* isolated neutral Li–Be diatomic system, lowest electronic state found, head-on collision, by centre-of-mass energy: scalar-relativistic Hartree-Fock (remark: not checked against measurements) closest-approach distance at 1000 eV 0.105 Å